Calculated properties

Task: estimate the r2SCAN+rVV10 result for an S atom (in F3S; bonded to 3 F, and to Ru of the surface) of reacted SF6 (split into F3S (on Ru), 2 × F (on Al and Ru) and F (on Al)) on clean (110) surface of RuAl (θ = 1.00 nm⁻²) (remark: other products may be lower).
Answer: minimum S–F bond length 1.59 Å, longest S–F bond length 1.61 Å, d(S–Ru_surf) 2.01 Å and z coordinate relative to the highest non-hydrogen atom of the slab without adsorbate 2.2 Å

Task: estimate the r2SCAN+rVV10 result for an S atom (in F4S; bonded to 4 F) of reacted SF6 (split into F4S (on Co) and 2 × F (on Co)) on bare Co(0001) (coverage 1.19 per nm²) (remark: other products may be lower).
Answer: minimum S–F bond length 1.55 Å, longest S–F bond length 1.84 Å and z coordinate relative to the highest non-hydrogen atom of the slab without adsorbate 3.0 Å

Q: What does r2SCAN+rVV10 give for an S atom (in F2S; bonded to 2 F, and to O and Ir of the surface) of reacted SF4 (split into F2OS (with O from the slab, on Ir) and 2 × F (on Ir)) on Ir(111), with a quarter layer of O in fcc hollows (2×2) (coverage 0.98 per nm²) (remark: other products may be lower)?
A: The minimum S–F bond length is 1.55 Å, the longest S–F bond length is 1.58 Å, the d(S–O_surf) is 1.43 Å, the d(S–Ir_surf) is 2.19 Å and the z coordinate relative to the highest non-hydrogen atom of the slab without adsorbate is 1.1 Å.

Task: estimate the r2SCAN+rVV10 result for an S atom (bonded to 4 F, and to 2 Rh of the surface) of intact adsorbed SF4 on bare Rh(111) (coverage 1.01 per nm²).
Answer: minimum S–F bond length 1.62 Å, longest S–F bond length 1.79 Å, d(S–Rh_surf) 2.32 Å and z coordinate relative to the highest non-hydrogen atom of the slab without adsorbate 2.0 Å